crystal  symmetry  case  theory  remark  result
gaseous AlH(NH2)2  -  name: diamidohydridoaluminium  ωB97X-D3(BJ)  -  Hirshfeld charge on the Al atom 0.54 e; Hirshfeld charge on the lone H on the central Al -0.16 e; Hirshfeld charge on each amido ligand -0.19 e
low-density amorphous structure of InGaZnO4 at 5.24 grams per cubic centimetre  -  O atom (bonded to 2 Ga and 1 Zn; 2.91 Å from the defect) at an O vacancy holding two H (charge 0; as two H on metals; the missing O was bonded to 2 Ga and 2 Zn; nearest metals Ga at 1.8 Å, Zn at 2.1 Å, Ga at 2.7 Å, Zn at 2.7 Å and Zn at 3.6 Å)  LAK on r²SCAN geometries  such values missed their lab check; a learned potential made the glass; includes a lasting rearrangement of the glass  quadrupole coupling C_Q of ¹⁷O 5.24 MHz
Ir(111), with a quarter layer of O in fcc hollows (2×2)  -  Cl atom (bonded to Ir of the surface) of reacted TaCl5 (split into Cl4Ta (on Ir and O) and Cl (on Ir)), coverage 0.98 per nm²  RPBE ΔSCF on r²SCAN+rVV10 geometries  not checked against measurements; other products may be lower  core-level Cl 2p3/2 binding-energy shift (relative to Cl bonded to Ta in gaseous TaCl5, the mean over its unlike such atoms, after adding the adsorbate-free surface's work function) -3.46 eV
amorphous In-Ga mixed oxide with a molar In-to-Ga ratio of 1:1  -  Ga atom (neighbours O at 1.81, 1.82 and 1.83 Å; nearest metal Ga at 2.71 Å; 1.75 Å from the defect) at an O vacancy (charge +1; the missing O was bonded to 1 In and 2 Ga; nearest metals Ga at 1.7 Å, Ga at 1.7 Å, In at 2.6 Å, In at 3.6 Å and In at 3.9 Å)  LAK on r²SCAN geometries  not checked against measurements; a learned potential made the glass; the isotropic part lacks core polarization; this form is never the stable one in HSE06  isotropic ⁶⁹Ga hyperfine coupling 577 MHz; principal ⁶⁹Ga hyperfine value (smallest in size) 521 MHz; principal ⁶⁹Ga hyperfine value (middle in size) 524 MHz; principal ⁶⁹Ga hyperfine value (largest in size) 688 MHz
Si-I  -  Os interstitial (Os_i), charge -1, spin 1/2, about D2d symmetry, nucleus: Si with 4 Si at 2.30 to 2.35 Å, 4.77 Å from the atom with the most spin, mean of 4 alike  HSE06 hybrid DFT  the isotropic part lacks core polarization  principal ²⁹Si hyperfine value (smallest in size) 5.06 MHz; principal ²⁹Si hyperfine value (middle in size) 5.40 MHz; principal ²⁹Si hyperfine value (largest in size) 6.07 MHz
gas-phase dissociation GaMeCl2⁻ → GaMeCl⁻ + Cl  -  -  ωB97M-V//ωB97X-D3(BJ)  not checked against measurements  dissociation energy at 0 K 3.60 eV
interstitial O2 in amorphous InGaZnO_x (In:Ga:Zn = 4:2:3)  -  at a site beside a void where it rests at charge 0 as a triplet O2 molecule, with O bonded to Zn at 2.35 Å, and O bonded to Zn at 2.41 Å  HSE06 hybrid DFT  a learned potential made the glass; not checked against measurements, and a related check on crystals missed; one site in one model  effective correlation energy U 0.70 eV
LuPdGa2  #63  r2SCAN structure, axes a < c < b  r²SCAN+SOC  -  ballistic conductance per area (across the (111) plane) 0.514 ×10¹⁵ S/m²
calcium-doped ZrO2 in the polar Pca2_1 phase, Ca on 3.12% of cation sites with compensating V_O on 1.56% of O sites  -  (111) film at 0% biaxial strain, one quasi-random Zr31CaO63 cell, uniform polarization reversal through the tetragonal structure  DFT-LDA  the same calculation in r2SCAN+rVV10 missed its lab check; real films switch at far lower fields  intrinsic coercive field from the path's steepest slope (forward) 7.2 MV/cm; intrinsic coercive field from the path's steepest slope (backward) 6.9 MV/cm
reactant complex of the gas-phase ligand exchange Rh(C2H4)2(acac) + BH3 → RhH(C2H4)2 + BH2OC(CH3)(CHC(CH3)(O))  -  singlet; acac: acetylacetonate  r²SCAN-D4//ωB97X-D3(BJ)  not checked against measurements  enthalpy at 298 K relative to the separated reactants -74.8 kJ/mol
monoclinic (P21/c) Hf0.5Zr0.5O2 with Ca on 3.12% of the cation sites and compensating vacancies on 1.56% of the O sites  -  clamped to the polar phase's (111) plane at +3% biaxial strain, in its own lowest orientation, one quasi-random Zr16Hf15CaO63 cell  GGA-PBEsol  not checked against measurements  mean static permittivity (at fixed strain) 20.7; static permittivity normal to the film (at fixed strain, with its long axis at about 55° to the film's normal, its twofold axis at about 55° to the film's normal and the normal within its obtuse angle) 21.1; mean optical permittivity 5.20; lowest principal static permittivity (at fixed strain) 16.8; middle principal static permittivity (at fixed strain) 21.8; highest principal static permittivity (at fixed strain) 23.3
interstitial O2 in amorphous InGaZnO_x (In:Ga:Zn = 3:1:2)  -  -  HSE06 hybrid DFT  a learned potential made the glass; not checked against measurements, and a related check on crystals missed  standard deviation over sites beside voids of the effective correlation energy U 0.53 eV
vapor-phase SiH3(NSi2H6) splitting into neutral SiH3 and NSi2H6 fragments  -  -  ωB97M-V//ωB97X-D3(BJ)  not checked against measurements  bond dissociation energy at 0 K 4.68 eV
gaseous GaF3(NCMe)  -  NCMe: acetonitrile  PBE0-D3(BJ)  -  dipole moment 9.90 D; HOMO energy -10.16 eV; calculated HOMO-LUMO gap 8.85 eV; zero-point energy 140.1 kJ/mol; standard entropy at 298 K 403 J/(mol K); harmonic wavenumber of the strongest infrared band 705 cm-1
rutile GeO2  P42/mnm  interstitial As, in the growth that favours it most, with chemical potentials relative to the elements of 0 eV for As  r²SCAN with HSE06 band edges  a lower state may be missing; the guest may have taken a host atom's site; an unsure finite-size correction; not checked against measurements  formation energy with Fermi level at valence band top (charge +5) -4.27 eV
SiH* on Ni(111)  -  0.85 nm² cell  RPBE//rev-vdW-DF2  not checked against measurements  mean formation energy per adsorbate (1.2 per nm², against SiH4(g) and H2(g)) -0.75 eV; mean formation energy per adsorbate (4.7 per nm², against SiH4(g) and H2(g)) -0.80 eV; mean formation energy per adsorbate (7.1 per nm², against SiH4(g) and H2(g)) -0.80 eV; mean formation energy per adsorbate (9.4 per nm², against SiH4(g) and H2(g)) -0.81 eV; mean formation energy per adsorbate (11.8 per nm², against SiH4(g) and H2(g)) -0.63 eV; mean formation energy per adsorbate (18.9 per nm², against SiH4(g) and H2(g)) 0.25 eV
zinc-blende BP  F-43m  Sb on B's site, neutral  HSE06 (partly with r²SCAN force constants) + T-matrix and Boltzmann transport  the same calculation in r2SCAN missed its lab check; rough, as its electronic state depends on the k-points  threshold defect concentration (lowering the lattice thermal conductivity at 300 K by 10%) 1.7e+18 cm⁻³; threshold defect concentration (lowering the lattice thermal conductivity at 300 K by 50%) 2.5e+19 cm⁻³
gas-phase reaction GaCl2(NHtBu) → GaCl2(NH2) + Me2C=CH2  -  -  ωB97M(2)//PBE0-D3(BJ)  not checked against measurements  activation enthalpy at 298 K (one step) 294.0 kJ/mol
H2S precursor or reactant on an unpassivated α-MoO3(010) surface  -  coverage 0.77 per nm², intact  r²SCAN+rVV10  not checked against measurements  adsorption energy (negative if bound) -0.24 eV
the seventh intermediate in the aqueous cleavage of the Si-N bond of Si(NHSiH3)F2-NHSiH3 (a cluster model of silicon nitride) by water (helped by H3PO4)  -  3 further explicit waters, etchant at 1 mol/L, associative path; at this point: adduct  ωB97M-V/SMD//B3LYP-D4  -  Si-N Wiberg bond order (bond to the leaving group) 0.43; intrinsic atomic orbital charge on the central Si 1.90 e; intrinsic atomic orbital charge on the leaving N -0.94 e; Si-O Wiberg bond order (new bond) 0.68
monoclinic HfO2  -  C at the Hf position (C_Hf), charge -4, C relaxed off the site, like an interstitial beside a vacancy  GGA-PBEsol  -  distance from C to O (the nearest O among the neighbors of C and of its starting site) 1.44 Å; stretching force constant between C and O (the nearest O among the neighbors of C and of its starting site) 13.1 eV/Å²; distance from C to O (the 2nd nearest O among the neighbors of C and of its starting site) 1.45 Å; stretching force constant between C and O (the 2nd nearest O among the neighbors of C and of its starting site) 10.7 eV/Å²; distance from C to Hf (the nearest Hf among the neighbors of C and of its starting site) 2.21 Å; stretching force constant between C and Hf (the nearest Hf among the neighbors of C and of its starting site) 10.1 eV/Å²
hydroxylated (0001) surface of α-Al2O3 at a bridging OH coverage of 15.3 nm⁻²  -  band of the bend of OH bonded to two Al (mixed with the symmetric N-C stretch of CH3 bonded to N; rock of CH3 bonded to N; the higher in wavenumber of 2 such; 2 modes per cell) at the reacting site after the step O-H* + SiMe2(NMe2)2 → O-SiMe2(NMe2)* + HNMe2, 1.4 nm² cell  GGA-PBEsol  not checked against measurements; the product may have lower forms  infrared intensity (per cell, field normal to the surface) 25 km/mol
gaseous ReF2  -  name: rhenium difluoride  ωB97X-D3(BJ)  -  zero-point energy 0.093 eV
unsupported 3-cation-layer slab model of the (111) surface of cubic fluorite CeO2 (Fm-3m)  -  bare  r²SCAN+rVV10  not checked against measurements  mean bond length of O bound to 3 cations (at the surface) 2.34 Å; mean Bader charge of O bound to 3 cations (at the surface) -1.19 e; mean bond length of O bound to 4 cations (at the surface) 2.34 Å; mean Bader charge of O bound to 4 cations (at the surface) -1.18 e